* SrH4O2I2 in C2/m, no. 12, bromine incorporated on the iodine sublattice, 1 out of 6: HSE06 lattice parameter a 10.70 Å, unit cell dimension b 9.847 Å, c 4.797 Å, mean distance between the dopant and its 2 nearest neighbours 2.532 Å, ΔV_atom/V_atom -2.649 %